Computed values

Task: estimate the DFT (r2SCAN) result for a WLu2O6(013) slab (P2/c).
Answer: specific surface energy 1.0 J m-2

Task: estimate the r2SCAN+rVV10 result for the (20-1) surface of CaSb3S3Br5 (Pm).
Answer: specific surface energy 0.2 J m-2

Task: estimate the DFT (r2SCAN) result for a TaY3O7(110) slab (Cmcm).
Answer: specific surface energy 1.2 J m-2

Task: estimate the DFT (r2SCAN) result for a MoTi2N3(01-12) slab (P-3m1).
Answer: specific surface energy 1.2 J m-2

Q: What does DFT (r2SCAN) give for an AlIr2Sc(210) slab (Fm-3m)?
A: The specific surface energy is 2.5 J m-2.

Q: What does DFT (r2SCAN) give for the (10-11) surface of PtMo2N3 (P-6m2)?
A: The specific surface energy is 2.3 J m-2.

Q: What does DFT (r2SCAN) give for an Al2PdBa2Si3S12(110) slab (I4/mcm)?
A: The specific surface energy is 0.3 J m-2.

Q: What does r2SCAN+rVV10 give for a CuGeSbTe(0001) slab (R3m)?
A: The specific surface energy is 0.4 J m-2.